Formula  Space group  Case  Functional  Remark  Result
Be-Sn co-doped h-BN-like AlN (8.33% Be, 8.33% Sn of cation sites), constrained to be planar  -  no applied stress, one SQS realization with cell contents Al₄₀Be₄Sn₄N₄₈  r²SCAN  the same calculation in HSE06 missed its lab check  calculated band gap (counting any defect levels) 2.58 eV
the reaction Mo(CH3NCH2)(N(CH3)2)* → Mo(N(CH3)2)* + CH3NCH2* on Si-terminated Mo5Si3(110)  -  -  optB88-vdW//rev-vdW-DF2  this method puts whole depositions too far uphill  reaction energy (each species adsorbed separately) -0.23 eV
Si2Cl6 adsorbed on GaN(0001), with NH2 on three in four of the top Ga atoms and NH3 on the rest  -  coverage 0.95 per nm², intact  r²SCAN+rVV10  the slab has an unscreened polarization field; at best metastable, as a reacted form is lower in r2SCAN+rVV10  net Bader charge on the adsorbate -0.01 e; vacuum level shift on adsorption -0.06 eV
the aqueous cleavage of the Ta-O bond of TaO(OH)2-OTaO(OH)2 (a cluster model of Ta2O5) by F⁻  -  4 further explicit waters, etchant at 1 mol/L, a path on which the metal first binds the new group  ωB97M-V/SMD//B3LYP-D4  this method missed its lab check; the change with temperature is unreliable; the metal has fewer neighbors than in many solids, so may react far more easily than its film; the metal may hold too few waters; ωB97M-V's barriers on metals are below measured ones; forms with a further bridge, which can be much lower, were left out  Gibbs energy barrier at 80 °C (largest rise from the reactants or any minimum reached first) 59.2 kJ/mol; log10 of the Eyring rate per bond in s⁻¹ (80 °C, 1 mol/L of etchant) 4.1
amorphous In-Zn-O with In:Zn = 1:5  -  O atom (bonded to 1 In and 3 Zn; 2.60 Å from the defect) at an O vacancy holding two H (charge +2; as one H on metal and a hydroxyl; the missing O was bonded to 2 In and 2 Zn; nearest metals Zn at 1.8 Å, In at 2.4 Å, In at 2.4 Å, Zn at 2.8 Å and Zn at 3.6 Å)  r²SCAN  such values missed their lab check; a learned potential made the glass  quadrupole coupling C_Q of ¹⁷O 2.38 MHz; field-gradient asymmetry η 0.56
the reaction Mo(cyclo[CCHCHCHCH])(Cp)* → Mo(Cp)* + cyclo[CCHCHCHCH]* on Mo(111)  -  -  harmonic transition-state theory on RPBE//rev-vdW-DF2  an adsorbate's ring lies on the surface, and has nearly left its metal; the barrier may be far too high, as the path may not begin at the reactant's lowest pose  log10 of the forward rate constant in s⁻¹ (200 °C) 2.2; log10 of the forward rate constant in s⁻¹ (300 °C) 4.1; log10 of the forward rate constant in s⁻¹ (400 °C) 5.3
MgZnSe2  P-4m2  interstitial Al, an ordered alloy  r²SCAN+rVV10 with HSE06 band edges  a lower state may be missing; the host's gap may be too narrow  transition level above valence band (+1/0) 2.40 eV; transition level below conduction band (+1/0) 0.54 eV; transition level above valence band (0/-1) 2.75 eV; transition level below conduction band (0/-1) 0.19 eV
(0001) surface of fluorinated α-Al₂O₃, 10.2 F atoms/nm²  -  reaction Al* + F* + SiI4(g) → AlI* + SiFI3(g) at a top Al atom (originally bonded to 3 F and 3 O), rebuilt surface, 1.37 nm² simulation cell  ωB97M-V//r²SCAN+rVV10  not checked against measurements; the surface has many rebuilt forms, and lower ones may exist  reaction energy of the ligand's uptake -0.60 eV
tetragonal ordered AlSb₀.₅As₀.₅  P4̄m2  O_As, ordered alloy  HSE06  this method missed its lab check  highest stable charge 1 e; lowest stable charge -1 e
sinoite (disilicon dinitride oxide)  -  Ni_Si, defect charge -1, electron spin 3/2, point symmetry ~C1  r²SCAN on HSE06 geometries  -  net spin on all the N atoms 0.73 electrons; net spin on all the Ni atoms 1.95 electrons; net spin on all the O atoms 0.24 electrons; net spin on all the Si atoms 0.08 electrons
amorphous Ga-Zn-O with Ga:Zn = 1:1  -  O atom (neighbours Ga at 1.87 Å (which has 4 O), Zn at 1.90 Å (3 O), Zn at 1.97 Å (4 O), Zn at 2.15 Å (4 O); 2.75 Å from the defect) at an O vacancy (charge +2; the missing O was bonded to 4 Zn; nearest metals Zn at 2.3 Å, Zn at 2.5 Å, Zn at 2.7 Å, Zn at 2.7 Å and Ga at 3.3 Å)  r²SCAN ΔSCF  not checked against measurements; a learned potential made the glass; without the cell's charged background, about 0.2 eV higher per unit of positive charge  core-level O 1s binding-energy shift (relative to its element's mean in the defect-free film) 0.64 eV
the reaction Al(C2H5)(Cp)* → Al(C2H5)* + (Cp)* on Al/Cu-terminated θ-CuAl2(101)  -  -  rev-vdW-DF2  this method missed its lab check  activation barrier from the adsorbed reactant 0.19 eV